Calculated properties

We ran DFT-r2SCAN on monoclinic titanium diboride (space group C2/m) and found that its formation energy from the elements is -0.77 eV atom⁻¹. As measured, TiB2 (P6/mmm) has a formation enthalpy of -292.6 kJ/mol (298 K).

When TaPt9In2 (space group P-3m1) is calculated with DFT-r2SCAN, the formation energy from the elements is -0.58 eV atom⁻¹.

When Pt3Ru2IrO12 (space group Cmmm) is calculated with DFT-r2SCAN, the formation energy from the elements is -0.87 eV atom⁻¹.

When GeSi (space group R-3m) is calculated with DFT-r2SCAN, the formation energy from the elements is 0.01 eV atom⁻¹.

When monoclinic Hf$_{2}$ZrNi$_{2}$ (space group C2/m) is calculated with DFT-r2SCAN, the formation energy from the elements is -0.36 eV atom⁻¹.

When WC-type zirconium monosulfide (space group P$\bar{6}$m2) is calculated with r2SCAN+rVV10, the formation energy from the elements is -1.91 eV atom⁻¹.

When Na2GaAlSe4 (space group I-42m) is calculated with DFT-HSE06, the formation energy from the elements is -1.06 eV atom⁻¹.

When rhombohedral LiDyO$_{2}$ (space group R$\bar{3}$m) is calculated with r2SCAN+rVV10, the formation energy from the elements is -3.14 eV atom⁻¹.

We ran DFT-r2SCAN on trigonal magnesium monoxide (space group P3m1) and found that its formation energy from the elements is -2.90 eV atom⁻¹. Experimentally, MgO (NaCl type, Fm-3m) has a formation enthalpy of -601.7 kJ/mol (298 K).

When Li2PbHgTe4 (space group I-42m) is calculated with r2SCAN+rVV10, the formation energy from the elements is -0.48 eV atom⁻¹.

When tetragonal MgZrSb (space group P4/nmm) is calculated with r2SCAN+rVV10, the formation energy from the elements is -0.64 eV atom⁻¹.

We ran DFT-r2SCAN on orthorhombic Y$_{4}$Ni$_{3}$Si (space group Pmm2) and found that its formation energy from the elements is -0.51 eV atom⁻¹.

We ran DFT-r2SCAN on tetragonal TaNbHg (space group P4/nmm) and found that its formation energy from the elements is 0.16 eV atom⁻¹.

We ran r2SCAN+rVV10 on rhombohedral Sr$_{2}$Mg$_{2}$Sb$_{2}$Te (space group R$\bar{3}$m) and found that its formation energy from the elements is -1.25 eV atom⁻¹.

When cubic Y$_{2}$AgGa (space group Fm$\bar{3}$m) is calculated with DFT-r2SCAN, the formation energy from the elements is -0.52 eV atom⁻¹.

When cubic Sr$_{8}$MgGe$_{4}$Ta$_{3}$O$_{24}$ (space group Pm$\bar{3}$m) is calculated with DFT-r2SCAN, the formation energy from the elements is -2.86 eV atom⁻¹.

We ran DFT-r2SCAN on tetragonal Sr$_{2}$AlSi$_{2}$O$_{6}$N (space group P$\bar{4}$2$_{1}$m) and found that its formation energy from the elements is -3.04 eV atom⁻¹.

We ran r2SCAN+rVV10 on orthorhombic Na$_{3}$SbO (space group Cmc2$_{1}$) and found that its formation energy from the elements is -1.07 eV atom⁻¹.

We ran DFT-r2SCAN on cubic Tb$_{4}$Ru$_{7}$Si$_{6}$ (space group Im$\bar{3}$m) and found that its formation energy from the elements is -0.74 eV atom⁻¹.

We ran r2SCAN+rVV10 on triclinic CsTh$_{2}$I$_{5}$ (space group P$\bar{1}$) and found that its formation energy from the elements is -1.34 eV atom⁻¹.

We ran DFT-HSE06 on rhombohedral (NH$_{4}$)$_{6}$Tl$_{3}$Mg$_{8}$OsF$_{27}$ (space group R$\bar{3}$) and found that its formation energy from the elements is -1.94 eV atom⁻¹.

When orthorhombic Hg$_{3}$Tl (space group Cmcm) is calculated with DFT-r2SCAN, the formation energy from the elements is 0.01 eV atom⁻¹.

When CrN (space group P-6m2) (no spin) is calculated with DFT-r2SCAN, the formation energy from the elements is -0.49 eV atom⁻¹. As measured, CrN (Fm-3m) has a formation enthalpy of -117.2 kJ/mol (298 K).

When Co5Ir (space group R-3m) is calculated with DFT-r2SCAN, the formation energy from the elements is 0.07 eV atom⁻¹.

When Sr15Co2Sc2Ti6O35 (space group P-1) is calculated with DFT-r2SCAN, the formation energy from the elements is -3.10 eV atom⁻¹.

We ran DFT-r2SCAN on cubic cobalt metal (space group Fm$\bar{3}$m) (spin polarisation off) and found that its formation energy from the elements is 0.50 eV atom⁻¹. In the lab, Co (β, fcc, Fm-3m) shows a formation enthalpy of 0.11 kcal/mol (298 K, relative to hexagonal α-Co).

We ran DFT-r2SCAN on Ba2Sc8Mg7Zr16C19 (space group R-3m) and found that its formation energy from the elements is -0.73 eV atom⁻¹.

When monoclinic InHf$_{29}$N$_{40}$ (space group C2/m) is calculated with DFT-r2SCAN, the formation energy from the elements is -1.78 eV atom⁻¹.

When monoclinic Cu$_{2}$Al$_{2}$Te$_{3}$Se (space group C2) is calculated with r2SCAN+rVV10, the formation energy from the elements is -0.47 eV atom⁻¹.

We ran r2SCAN+rVV10 on Rb4MgF6 (space group R-3c) and found that its formation energy from the elements is -3.21 eV atom⁻¹.

When TiTcSi (space group P-62m) is calculated with DFT-r2SCAN, the formation energy from the elements is -0.90 eV atom⁻¹.

When hexagonal AlC$_{8}$ (space group P6/mmm) is calculated with DFT-r2SCAN, the formation energy from the elements is 0.32 eV atom⁻¹.